Computed values

a shorted capacitor of polar (Pca21) Hf0.5Zr0.5O2 (111) between Ru(0001) electrodes, 6 cation planes thick, ordered alloy, hcp Ru strained to fit the film, abrupt single-domain model, polarization counted from cubic fluorite, with Pt in place of the metal of the electrode's first plane at its top interface, polarized away from the top interface / r2SCAN+rVV10 (remark: not checked against measurements) / shift of the top interface's electron barrier from the unmodified interface's 0.52 eV